Within GGA-PBEsol, lithium hydride [No. 225] is found to have a calculated largest energy gap near the Fermi level of 2.739 eV and a calculated gap between the highest occupied and lowest unoccupied levels of 2.739 eV.
Te on the S site in tungsten disulphide [No. 194] (1 in 16) was studied in HSE06@PBE, where its calculated largest energy gap near the Fermi level equals 1.292 eV and its calculated gap between the highest occupied and lowest unoccupied levels equals 1.292 eV. When undoped WS2 (2H, P63/mmc) is measured, the band gap is 1.3 eV (bulk).
Within HSE06@PBE, a neutral Zr-on-Hf antisite (site 1 of 2) in Hf3ZrO8 [Pmm2] (24-atom cell) is found to have a calculated largest energy gap near the Fermi level of 6.325 eV and a calculated gap between the highest occupied and lowest unoccupied levels of 6.325 eV.
Within r2SCAN0, a neutral Mg vacancy (site 3 of 3) in ordered Mg0.75Zn0.25F2 [No. 47] (36-atom cell) is found to have a calculated largest energy gap near the Fermi level of 6.705 eV, a calculated gap between the highest occupied and lowest unoccupied levels of 0.000 eV and a largest local magnetic moment (spin contribution) of 0.476 μ_B.
Within HSE, Hf on the Ti site in thorium titanate [No. 15] (1 in 8) is found to have a calculated largest energy gap near the Fermi level of 4.885 eV and a calculated gap between the highest occupied and lowest unoccupied levels of 4.885 eV.
Within r²SCAN, Pb substituting for Al in AlP [I-4m2] (under -0.8% of biaxial strain in the (001) plane, 12.5% Pb) is found to have a calculated largest energy gap near the Fermi level of 0.411 eV and a calculated gap between the highest occupied and lowest unoccupied levels of 0.000 eV. Measurements on undoped AlP (F-43m) find a band gap of 2.45 eV (300 K).
A neutral C vacancy (site 1 of 8) in ordered Sn0.125Si0.875C [No. 8] (32-atom cell) was studied in r²SCAN (remark: doubtful: the cell, or its vacuum, may be too small for this result), where its calculated largest energy gap near the Fermi level equals 1.620 eV and its calculated gap between the highest occupied and lowest unoccupied levels equals 1.620 eV.
Si on the Sb site (next to 1 Al and 3 Ga) in Ga5AlSb6 (gallium aluminum antimonide) [No. 21] (16.7% Si) was studied in GGA-PBEsol, where its calculated largest energy gap near the Fermi level equals 0.392 eV and its calculated gap between the highest occupied and lowest unoccupied levels equals 0.000 eV.